{"formula": "InGaZnO4 (amorphous, low density, 4.75 g/cm³)", "case": "O atom (bonded to 3 In and 1 Zn at 2.02 to 2.16 Å), defect-free, melt-quenched sample 6", "xc": "r2SCAN", "remark": "such values missed their lab check; a learned potential made the glass; the sign means little, as η is near 1", "electric quadrupole coupling constant C_Q of the O-17 nucleus [MHz]": 1.74, "asymmetry ηQ of the quadrupole coupling tensor": 0.97}